Computed values

Calculations on Ba2Au2SnSbGe4 in Amm2 with HSE03+SOC yield a volume of 24.9 Å³ per atom.
Calculations on ordered Zr0.75Hf0.25Zn in P4/mmm with WC yield a volume of 17.7 Å³ per atom.